DFT results

Compound	Symmetry	Functional	Result
LiYCdBr₆	P-31c	r2SCAN+rVV10	hole mass (in the ab plane) 7.7 m_e; hole mass (along c) 1.0 m_e
Cs3KBi2O5	Cm	r2SCAN+rVV10	hole mass (at 11° from [10−1]) 5.7 m_e; hole mass (along b) 8.2 m_e; hole mass (at 25° from the normal to the ab plane) 10 m_e